Simulation summary

With RPBE + transition-state theory with a kT/h prefactor, we obtain for an O_3≡Si• defect near the SiO2/Si(001) interface (model 2) (2.6 Å into the amorphous SiO2 from interface 1, total charge 0, reaction: Si-H + H2O → Si-OH + H2) (remark: one path at one site in one model; not checked against measurements) a log10 of the zero-point-energy-corrected forward reaction frequency in Hz (s⁻¹) at 125 °C of -12.7 and a log10 of the zero-point-energy-corrected forward reaction frequency in Hz (s⁻¹) at 400 °C of -2.0. With r2SCAN + transition-state theory with a kT/h prefactor, we obtain for near-interface regular Si–O bond, a-ZrO2 on a-SiO2 (1.4 Å into the amorphous SiO2 from interface 1, total charge 0, reaction: Si-O + H2 → Si-H + H-O) (remark: one path at one site in one model; not checked against measurements) a log10 of the zero-point-energy-corrected forward reaction frequency in Hz (s⁻¹) at 125 °C of -38.7 and a log10 of the zero-point-energy-corrected forward reaction frequency in Hz (s⁻¹) at 400 °C of -17.4. With HISS + transition-state theory with a kT/h prefactor, we obtain for a trivalent silicon defect (neighbors: 2 Ge + 1 Si) near the interface of Si-lattice-matched strained Si0.75Ge0.25(001) with a HfO2-on-SiO2 dielectric (0.6 Å into the Si0.75Ge0.25 from interface 4, the lower (001) face of Si0.75Ge0.25 against SiO2, total charge -1, reaction: Si-H + H in a bond of the channel → bare Si + H2) (remark: one path at one site in one model; the bonds that change differ from those named; the same calculation in HSE06 missed its lab check) a log10 of the zero-point-energy-corrected forward reaction frequency in Hz (s⁻¹) at 125 °C of -2.4, a log10 of the zero-point-energy-corrected forward reaction frequency in Hz (s⁻¹) at 400 °C of 4.1, a log10 of the ZPE-corrected reverse rate constant in s⁻¹ at 125 °C of 7.3 and a log10 of the ZPE-corrected reverse rate constant in s⁻¹ at 400 °C of 9.8. With r2SCAN + transition-state theory with a kT/h prefactor, we obtain for a C dangling bond (three Si back bonds) near the interface of SiO2 with the polar faces of 4H-SiC (0.8 Å into the 4H-SiC from interface 2, the C face, (000-1), of 4H-SiC against SiO2, total charge -1, reaction: C-H + H in a bond of the channel → bare C + H2) (remark: one path at one site in one model; the same calculation in HSE06 missed its lab check) a log10 of the zero-point-energy-corrected forward reaction frequency in Hz (s⁻¹) at 125 °C of 2.6, a log10 of the zero-point-energy-corrected forward reaction frequency in Hz (s⁻¹) at 400 °C of 7.0, a log10 of the ZPE-corrected reverse rate constant in s⁻¹ at 125 °C of 3.3 and a log10 of the ZPE-corrected reverse rate constant in s⁻¹ at 400 °C of 7.5. With HISS + transition-state theory with a kT/h prefactor, we obtain for an O vacancy near the interface of HfO2/SiO2 on Si(001) (0.1 Å into the amorphous SiO2 from interface 3, the second interface of SiO2 with HfO2, total charge +1, reaction: H in the O vacancy → the vacancy + H on a nearby anion) (remark: one path at one site in one model; not checked against measurements) a log10 of the zero-point-energy-corrected forward reaction frequency in Hz (s⁻¹) at 125 °C of -15.3 and a log10 of the zero-point-energy-corrected forward reaction frequency in Hz (s⁻¹) at 400 °C of -3.6. Calculations on V_O near the a-HfO2/a-InGa3Zn2O8 interface (0.9 Å into the amorphous HfO2 from interface 2, total charge +1, reaction: H in the O vacancy → the vacancy + H on a nearby anion) with r2SCAN + transition-state theory with a kT/h prefactor (remark: one path at one site in one model; not checked against measurements) yield a log10 of the zero-point-energy-corrected forward reaction frequency in Hz (s⁻¹) at 125 °C of -7.0 and a log10 of the zero-point-energy-corrected forward reaction frequency in Hz (s⁻¹) at 400 °C of 1.4. Calculations on a Si dangling bond (Si₂O back-bonds) near the interface of SiO2 with Si0.75Ge0.25(001) strained to the Si lattice (0.7 Å into the Si0.75Ge0.25 from interface 2, total charge 0, reaction: Si• + HF → Si-F + H) with RPBE + transition-state theory with a kT/h prefactor (remark: one path at one site in one model; the released atom ends up bonded, not free; not checked against measurements) yield a log10 of the zero-point-energy-corrected forward reaction frequency in Hz (s⁻¹) at 125 °C of 6.2, a log10 of the zero-point-energy-corrected forward reaction frequency in Hz (s⁻¹) at 400 °C of 9.2, a log10 of the ZPE-corrected reverse rate constant in s⁻¹ at 125 °C of -5.6 and a log10 of the ZPE-corrected reverse rate constant in s⁻¹ at 400 °C of 2.2. Calculations on near-interface regular Al–O bond, a-Al2O3 on a-In3GaZn2O8 (2.8 Å into the amorphous Al2O3 from interface 2, total charge 0, reaction: Al-O + H2O → Al-OH + H-O) with HISS + transition-state theory with a kT/h prefactor (remark: one path at one site in one model; the bonds that change differ from those named; may include a change elsewhere in the stack; not checked against measurements) yield a log10 of the zero-point-energy-corrected forward reaction frequency in Hz (s⁻¹) at 125 °C of 8.8 and a log10 of the zero-point-energy-corrected forward reaction frequency in Hz (s⁻¹) at 400 °C of 10.7. With HSE06 + transition-state theory with a kT/h prefactor, we obtain for V_O near the a-Al2O3/a-InGaZnO4 interface (6.6 Å into the amorphous InGaZnO4 from interface 2, total charge +1, reaction: H in the O vacancy → the vacancy + H on a nearby anion) (remark: one path at one site in one model; not checked against measurements) a log10 of the zero-point-energy-corrected forward reaction frequency in Hz (s⁻¹) at 125 °C of -6.4, a log10 of the zero-point-energy-corrected forward reaction frequency in Hz (s⁻¹) at 400 °C of 1.7, a log10 of the ZPE-corrected reverse rate constant in s⁻¹ at 125 °C of -3.2 and a log10 of the ZPE-corrected reverse rate constant in s⁻¹ at 400 °C of 3.6. With HISS + transition-state theory with a kT/h prefactor, we obtain for an O vacancy near the interface of amorphous Al2O3 on amorphous InGa3Zn2O8 (4.9 Å into the amorphous InGa3Zn2O8 from interface 1, total charge +1, reaction: H in the O vacancy → the vacancy + H on a nearby anion) (remark: one path at one site in one model; not checked against measurements) a log10 of the zero-point-energy-corrected forward reaction frequency in Hz (s⁻¹) at 125 °C of 1.0, a log10 of the zero-point-energy-corrected forward reaction frequency in Hz (s⁻¹) at 400 °C of 6.1, a log10 of the ZPE-corrected reverse rate constant in s⁻¹ at 125 °C of 8.3 and a log10 of the ZPE-corrected reverse rate constant in s⁻¹ at 400 °C of 10.4. With HSE06 + transition-state theory with a kT/h prefactor, we obtain for missing O atom near the interface of amorphous SiO2 with amorphous InGaZnO4, atomistic model 2 (0.5 Å into the amorphous InGaZnO4 from interface 2, total charge +1, reaction: H in the O vacancy → the vacancy + H on a nearby anion) (remark: one path at one site in one model; may include a change elsewhere in the stack; not checked against measurements) a log10 of the zero-point-energy-corrected forward reaction frequency in Hz (s⁻¹) at 125 °C of 0.6, a log10 of the zero-point-energy-corrected forward reaction frequency in Hz (s⁻¹) at 400 °C of 5.8, a log10 of the ZPE-corrected reverse rate constant in s⁻¹ at 125 °C of 9.5 and a log10 of the ZPE-corrected reverse rate constant in s⁻¹ at 400 °C of 11.1. Calculations on an O vacancy near the o-Hf0.5Zr0.5O2(100)/a-SiO2 interface (1.8 Å into the amorphous SiO2 from interface 1, total charge 0, reaction: Si-Si + H2 → Si-H + H-Si) with r2SCAN+rVV10 + transition-state theory with a kT/h prefactor (remark: one path at one site in one model; not checked against measurements) yield a log10 of the zero-point-energy-corrected forward reaction frequency in Hz (s⁻¹) at 125 °C of -17.0 and a log10 of the zero-point-energy-corrected forward reaction frequency in Hz (s⁻¹) at 400 °C of -4.6.